{"compound": "RuO2", "space_group": "P42/mnm", "system": "-3% biaxial strain in the (001) plane, other dimensions held", "method": "PBEsol", "near-Fermi-level density of states (DOS, window half-width ≈ 0.2 eV) [states/eV per atom]": 0.529, "ΔE vs. the undeformed cell [meV/atom]": 37.69, "average in-plane stress (tensile positive) [GPa]": -20.41}
{"compound": "CoPt2Pd", "space_group": "P4/mmm", "system": "on the lattice of CoPt2Ni", "method": "WC", "remark": "doubtful", "MAE (positive for easy axis) [meV/atom]": 1.153, "magnetocrystalline anisotropy constant K (K > 0 for an easy axis) [MJ/m³]": 14.19}
{"compound": "CuCoPtPd", "space_group": "Pmmm", "method": "PBEsol", "wavenumber of the lowest-lying optical phonon at the Brillouin zone centre (negative if imaginary) [cm^-1]": 122.7}
{"compound": "Co3Pt2PdNi2", "space_group": "Pmmm, no. 47", "system": "+2.4% strain applied along the [001] axis", "method": "PBEsol", "net magnetization [μB per atom]": 1.02}